| compound | symmetry | functional | formation energy [eV per atom] |
|---|---|---|---|
| Gd3Co3Ga | Cmcm, orthorhombic | r2SCAN | -0.2 |